Simulation summary

## A15 GaNb3(110) surface, a half layer of Ga termination above Nb
DFT (r2SCAN) results
WF: 4.3 eV

## Ga4Ni3PdY2(001) surface (P-4m2, No. 115), Y termination above Ni
DFT (r2SCAN) results
WF: 2.7 eV

## dinickel boride (Ni2B) (I4/mcm, No. 140), (211) slab, B termination above Ni
DFT (r2SCAN) results
WF: 5.2 eV

## AuGa4Pt3Sr2(112) surface (P-4m2, No. 115), PtGa termination above Sr2PtAuGa2
DFT (r2SCAN) results
WF: 3.6 eV

## B6V5(001) surface (Cmmm, No. 65), V2B4 termination above V3B2
DFT (r2SCAN) results
WF: 4.6 eV

## LaRhSi2(010) surface (Cmcm, No. 63), La termination above Si
DFT (r2SCAN) results
WF: 2.2 eV

## In3Rb2(110) surface (I4/mmm, No. 139), Rb termination above In
DFT (r2SCAN) results
WF: 2.2 eV

## Tb3MnB7 (Cmcm), (010) surface, ending in 2 B over 2 Tb
DFT (r2SCAN) results
WF: 3.5 eV

## Ag2Al7Ca2Sr(01-12) surface (R-3m, No. 166), AgAl2 termination above Ca
DFT (r2SCAN) results
WF: 3.6 eV

## CsCl-type CdLa(100) surface, Cd termination above La
DFT (r2SCAN) results
WF: 3.9 eV

## cubic Laves phase LaAl2 (Fd-3m), (100) surface, ending in half a plane of Al over La
DFT (r2SCAN) results
WF: 3.1 eV

## Hf3NZn(001) surface (Cmcm, No. 63), HfZn termination above Hf
DFT (r2SCAN) results
WF: 3.9 eV

## Pd3In (Pm-3m), (111) surface, ending in Pd3In over Pd3In
DFT (r2SCAN) results
WF: 4.8 eV

## rock-salt ytterbium monosulfide(110) surface (Fm-3m, No. 225), YbS termination above YbS
DFT (r2SCAN) results
WF: 2.5 eV

## Y2Mn2Si2C (C2/m), (100) surface, ending in half a plane of Y over C
DFT (r2SCAN) results
WF: 2.8 eV

## Pd5SnSi (P4/mmm), (001) surface, ending in 2 Pd over Si
DFT (r2SCAN) results
WF: 4.8 eV